Simulation summary

crystal optics for second-harmonic generation (r²SCAN's bands, shifted to HSE06's gap) run on O11 Sr1 Ta2 V2 (Cm), wavelength: 1064 finished: walk-off of the best phase-matched direction at 1064 nm = 3.8 degrees, birefringence at 1064 nm = 0.122, shortest phase-matched harmonic = 366 nm
crystal optics for second-harmonic generation (r²SCAN's bands, shifted to HSE06's gap) run on Li2 O6 Ta1 V1 (R3), wavelength: 1064 finished: walk-off of the best phase-matched direction at 1064 nm = 2.5 degrees, birefringence at 1064 nm = 0.109, shortest phase-matched harmonic = 479 nm